Calculated properties

Calculations on the Hf–vacancy complex (Hf$_{\mathrm{Al}}$–V$_{\mathrm{N}}$) in wurtzite AlN (charge 0, spin 1, about Cs symmetry, nucleus: Al with 4 N at 1.87 to 1.90 Å, 5.31 Å from the atom with the most spin, mean of 2 alike) with hybrid DFT (HSE06) (remark: the isotropic part lacks core polarization) yield a principal ²⁷Al hyperfine coupling of smallest magnitude of 9.68 MHz, an intermediate-magnitude principal component of A(²⁷Al) of 9.78 MHz and a largest-magnitude principal value of the ²⁷Al hyperfine tensor of 12.4 MHz.